Calculated properties

According to r²SCAN, Ge (Fd-3m) with In on 0.463% of the Ge sites (2.0×10²⁰ cm⁻³) (periodic array of neutral dopants, at the undoped r2SCAN lattice, site symmetry -43m) (remark: not checked against measurements) has a mean NN distance d_NN of In of 2.561 Å, a displacement of the In atom from its ideal lattice site of 0.00 Å and an average nearest-neighbor distance of the replaced atom in the undoped crystal of 2.458 Å.